Simulation summary

Os2ZrSi [Fm-3m] by GGA-PBE => atomic volume 15.3 Å^3/atom
Rb2CuCrCl6 [Fm-3m] by r2SCAN+U => atomic volume 23.6 Å^3/atom
FrYS2 [R-3m] by r2SCAN+rVV10 => atomic volume 29.4 Å^3/atom
Li3Nb6O11 [P-3m1] by r²SCAN => atomic volume 11.6 Å^3/atom